Calculated properties

When YSc6InSiN7 (space group P-1) (middle pair) is calculated with r2SCAN+D3(BJ)-ATM (remark: doubtful: it includes the strain energy of another functional's geometry), the interaction energy of the pair (negative for attraction) is -0.660 eV. We ran PBEsol on Mg3Nb2O7F (space group P1) (small pair separation) (remark: doubtful: the cells may differ in a second way, such as a distortion that only some of them made, so their differences needn't come from the stated change) and found that its interaction energy of the pair (negative for attraction) is 0.031 eV.